Simulation summary

PBEsol gives a neutral vanadium monovacancy (v_V) in V3FeGaSe8 (R3m, rhombohedral) (26-atom supercell, elemental reference states) (remark: doubtful) a formation enthalpy of 2.84 eV.

PBEsol gives SbScO3 (R3m, rhombohedral) a C44 of 23.68 GPa, a ν (Hill average) of 0.325, a polycrystalline longitudinal sound velocity of 5.194 km s⁻¹, a transverse acoustic velocity vT in polycrystalline form of 2.644 km s⁻¹ and a Debye temperature from elastic wave velocities of 361.3 K.